Calculated properties

- BaO3Zr [R-3c, rhombohedral]: r²SCAN total (electronic + ionic) dielectric constant 53.3 [lab value: BaO3Zr (cubic perovskite, Pm-3m): static permittivity 43]
- Ca4Al2(CO3)(OH)12·5H2O [P1]: r²SCAN (remark: signs depend on the cell's orientation) frequency-doubling coefficient d33 0.04 pm/V, frequency-doubling coefficient d32 0.03 pm/V, frequency-doubling coefficient d22 0.01 pm/V, frequency-doubling coefficient d12 0.01 pm/V